DFT-HSE06 predicts that Sc₃MnAl₃Si₂ in No. 157 (remark: not the ground state) has a density of states within about 0.4 eV of the Fermi level of 0.407 states/eV per atom, a spin polarisation near the Fermi level of -16.12 % and a largest spin moment on one atom of 3.550 μB. DFT-PBEsol predicts that In substituting for Au (next to 6 Sb) in Au4GeSb3 in Pm-3m (1 in 16) has a density of states within about 0.4 eV of the Fermi level of 0.422 states/eV per atom. DFT-r2SCAN predicts that TaNbCo₃Cu in No. 38 has a density of states within about 0.4 eV of the Fermi level of 1.273 states/eV per atom. SOGGA gives YAuAgGa in Imm2 a density of states within about 0.4 eV of the Fermi level of 0.353 states/eV per atom. DFT-r2SCAN predicts that a Sr-on-Ba substitution (SrBa) in BaMg₂AuAg in No. 107 (1 of 5 replaced) has a density of states within about 0.4 eV of the Fermi level of 0.494 states/eV per atom. BEEF-vdW gives a Sc-on-Nb substitution (ScNb) in η-carbide Nb₃Cr₃C (1 of 12 replaced) a density of states within about 0.4 eV of the Fermi level of 0.841 states/eV per atom. DFT-PBEsol predicts that the neutral Ag vacancy (VAg) (next to 10 Ag and 2 Al) in Ag₇Al in No. 12 (32-atom simulation cell) has a density of states within about 0.4 eV of the Fermi level of 0.289 states/eV per atom. DFT-HSE06 gives a Rh-on-Co substitution (RhCo) (site 1 of 2) in RuCo₄Cu₉ in No. 187 (with 25% rhodium) a density of states within about 0.4 eV of the Fermi level of 0.384 states/eV per atom, a spin polarisation near the Fermi level of -17.97 %, a net spin moment of the cell of 6.825 μB and a largest spin moment on one atom of 2.175 μB. optB86b-vdW gives a Ni-on-Fe substitution (NiFe) (site 3 of 4) in Fe₄Co in No. 164 (with 12.5% nickel) a density of states within about 0.4 eV of the Fermi level of 1.398 states/eV per atom, a spin polarisation near the Fermi level of -39.82 %, a net spin moment of the cell of 21.68 μB and a largest spin moment on one atom of 2.532 μB. DFT-r2SCAN predicts that MgPd₃Au₁₂ in No. 123 has a density of states within about 0.4 eV of the Fermi level of 0.300 states/eV per atom. DFT-HSE06 gives a neutral V vacancy (next to 8 V) in V8Rh in I4/mmm (27-atom cell) a density of states within about 0.4 eV of the Fermi level of 0.819 states/eV per atom. DFT-HSE06 gives Ti2Co3Ir3 in R-3m a density of states within about 0.4 eV of the Fermi level of 0.585 states/eV per atom, a shear modulus (Hill average) of 164.1 GPa, a Young's modulus (Hill average) of 412.0 GPa, an elastic constant C11 of 538.4 GPa, an elastic constant C12 of 169.7 GPa and an elastic constant C13 of 138.2 GPa. DFT-r2SCAN predicts that Sc4InAl in Amm2 has a density of states within about 0.4 eV of the Fermi level of 1.075 states/eV per atom. r²SCAN+rVV10 predicts that a Fe-on-As substitution (FeAs) in Cu₃AsS₄ in No. 215 (1 of 4 replaced) has a density of states within about 0.4 eV of the Fermi level of 0.427 states/eV per atom, a spin polarisation near the Fermi level of 10.91 %, a net spin moment of the cell of 3.375 μB and a largest spin moment on one atom of 3.410 μB. HISS predicts that Co substituting for Pt in Pt2Si in I4/mmm (1 in 16) (remark: doubtful: the cell's symmetry or starting geometry may have kept it from a lower structure) has a density of states within about 0.4 eV of the Fermi level of 0.312 states/eV per atom. r²SCAN+SOC gives HfTa₂Si₂ in No. 127 a density of states within about 0.4 eV of the Fermi level of 0.245 states/eV per atom.